TiPd4Zn2Sn in P4/mmm by DFT-r2SCAN => occupation n_3d per Ti atom 2.7, occupied Ti 3d band center relative to the Fermi level -2.41 eV, occupation n_4d per Pd atom 9.4, occupied Pd 4d band center relative to the Fermi level -3.64 eV, occupation n_3d per Zn atom 10, occupied Zn 3d band center relative to the Fermi level -7.52 eV
NdPt4In in F-43m by DFT-r2SCAN => occupation n_5p per In atom 1.8, occupied In 5p band center relative to the Fermi level -4.13 eV
Y2NiAs in #38 by DFT-r2SCAN => occupation n_4p per As atom 4.0, occupied As 4p band center relative to the Fermi level -3.69 eV
Mg5Rh4Au in P4/mmm by DFT-r2SCAN => occupation n_4d per Rh atom 8.9, occupied Rh 4d band center relative to the Fermi level -1.78 eV, occupation n_5d per Au atom 9.8, occupied Au 5d band center relative to the Fermi level -5.13 eV
RbCrGeSe3 in #11 by r²SCAN+rVV10 => occupation n_4p per Ge atom 2.3, occupation n_4p per Se atom 4.7, Se 4p-band center vs. VBM (occupied states) -3.08 eV
Sr2MgAl in #225 by DFT-r2SCAN => occupation n_3p per Al atom 3.4, occupied Al 3p band center relative to the Fermi level -0.92 eV
Nb4Fe2N in #227 by DFT-r2SCAN => occupation n_4d per Nb atom 4.1, occupied Nb 4d band center relative to the Fermi level -2.37 eV, occupation n_3d per Fe atom 6.7, occupied Fe 3d band center relative to the Fermi level -2.61 eV, occupation n_2p per N atom 4.0, occupied N 2p band center relative to the Fermi level -5.77 eV
CaSiAs2 in #15 by DFT-r2SCAN => occupation n_3p per Si atom 2.5, occupation n_4s per As atom 1.6, As 4s-band center vs. VBM (occupied states) -10.47 eV, occupation n_4p per As atom 4.1, As 4p-band center vs. VBM (occupied states) -2.45 eV